DFT results

When tetragonal FeO4Sb2 in P42/mbc is calculated with r²SCAN+U, the computed least direct gap is 1.59 eV.